Computed values

ZnY3N(100) surface [No. 63], 5.3 Å film by PBEsol -> density of states N(E) averaged over approximately E_F ± 0.4 eV 0.976 states/eV per atom
Hg6Cd3ZnS2Te8 [No. 8] by HSE06 (remark: doubtful: it includes the strain energy of another functional's geometry) -> energy of mixing ΔE_mix (reference states: Cd2Hg3STe4 and Zn2Hg3STe4, both in space group R3m) -11.02 meV atom⁻¹
HfScMg, (100) surface slab, about 8 Å thick, with In for the outermost Mg by r²SCAN -> density of states N(E) averaged over approximately E_F ± 0.2 eV 1.063 states/eV per atom
BiSb3S2Se2Te2 [No. 6] by HSE06+D3 -> V/N 28.9 Å^3/atom
CoIrLaP2 [No. 119], neutral C interstitial (C_i), 25-atom cell, from the pure elements by r²SCAN -> defect formation energy 0.42 eV
Zn6Sr5 [No. 12], Zn-site Mg (Mg_Zn) (site 3 of 3), 1 in 18 by N12 -> density of states N(E) averaged over approximately E_F ± 0.4 eV 0.827 states/eV per atom
Sn3RuLa(100) surface [No. 107], 9.5 Å film by HSE06 (remark: doubtful) -> density of states N(E) averaged over approximately E_F ± 0.2 eV 0.452 states/eV per atom
Ag3AuLa3(010) surface [No. 44], 9.4 Å film by HSE03 -> density of states N(E) averaged over approximately E_F ± 0.2 eV 0.870 states/eV per atom
Zn2IrTi [No. 216] by TM -> density of states N(E) averaged over approximately E_F ± 0.4 eV 0.647 states/eV per atom
MoRe3O12 [No. 47], Re-site vanadium (site 1 of 2), 1 in 6 by r²SCAN (remark: doubtful) -> ΔE_sub -2.29 eV
Ga6PAs5 [No. 5], neutral Cu interstitial (Cu_i), 36-atom cell, from the pure elements by PET-OMAD-S (machine-learned potential) -> defect formation energy 1.31 eV
Al2AuBaGe(100) surface [No. 107], 11.1 Å film by r²SCAN+SOC -> calculated band gap E_g 0.00 eV
SnSrF6 [No. 225], Sn-site In (In_Sn), 1 in 4 by vdW-DF2 -> total spin magnetic moment of the cell 1.001 μB, largest local magnetic moment (spin contribution) 0.124 μB
ordered AlAs0.25Sb0.75(11-20) surface [No. 156], 4.3 Å film by LDA -> valence band maximum below the vacuum level 5.39 eV
InAg2Sc [No. 225] by WC (remark: doubtful) -> density of states N(E) averaged over approximately E_F ± 0.4 eV 0.457 states/eV per atom
anti-PbCl2-type Rb2Te by PBEsol -> E_form -0.98 eV per atom
Ni4PdS8(001) surface [No. 216], 9.4 Å film by PET-OMat-S (machine-learned potential) -> surface energy γ 0.33 J/m2
CsCrP2S7 [C2], As substituting for S (site 1 of 4), 1 in 28 by LDA (remark: doubtful: it includes the strain energy of another functional's geometry) -> ΔE_sub 1.84 eV
MoV2WSe8 [No. 8] by v2-sregTM -> density of states N(E) averaged over approximately E_F ± 0.4 eV 0.417 states/eV per atom
BiTlLi2Cl6 [No. 148], Li-site Na (Na_Li), 1 in 6 by DD-RSH-CAM -> calculated widest DOS gap near the Fermi level E_F 5.237 eV, calculated energy gap between occupied and unoccupied states 5.237 eV
Mo5Nb7 [No. 65], neutral Mo-site vacancy (V_Mo) (next to 4 Mo and 4 Nb), 24-atom cell, Mo-rich by r²SCAN -> defect formation energy 3.70 eV
CrRu2Zn [P4/mmm], Mg substituting for Zn, 25% Mg by AM05 -> density of states N(E) averaged over approximately E_F ± 0.4 eV 0.875 states/eV per atom
Sn3NbS8 [No. 10], two-dimensional crystal, 2 layers by r²SCAN+D3(BJ) (remark: doubtful: the cells may differ in a second way, such as a distortion that only some of them made, so their differences needn't come from the stated change) -> density of states N(E) averaged over approximately E_F ± 0.2 eV 0.172 states/eV per atom
Pd8MnV2, (100) surface slab, about 13 Å thick (on the ordered crystal's own axes), with Au for the outermost Pd by HSE06 -> net magnetization 0.89 Bohr magnetons per atom